Calculated properties

We ran rev-vdW-DF2 on the reaction Ti(CH3)* → Ti* + CH3* on Si/Ti-terminated C54-TiSi2(131) (axes a < b < c) and found that its d(Ti–C) at the transition state for the bond being cleaved is 2.41 Å, its imaginary frequency of the transition state (magnitude, rigid slab) is 166 cm⁻¹, its net adsorbate charge at the transition state from Bader analysis is 0.45 e and its ΔZPE‡ (forward) is 0.00 eV.